Simulation summary

## Rb2Nb6VCl18 (R-3), (11-20) surface, ending in half a plane of Cl over 2 Cl, Cl, Nb, half a plane of Cl and NbCl
r²SCAN+U results
E_surf: 0.2 J/m²